Simulation summary

At the r2SCAN+rVV10 level, the reaction Al-N + HF → Al-F + H-N of one molecule with one Al-N bond in a-AlN (at one 2.09 Å bond picked for a low transition state, with the attacked Al bonded to 4 N, and the leaving N to 4 Al at angles of 107°, 107° and 130° to the bond, in the product) (remark: a learned potential made the glass; other bonds change too; the molecule falls apart with no barrier) shows an Al(attacked)–N(leaving) distance of 3.41 Å, an Al···F separation of the attacked centre and the guest molecule's F of 1.89 Å, a distance between the F of the molecule and the transferred H of 2.10 Å and a distance between the leaving N and the transferred H of 1.02 Å.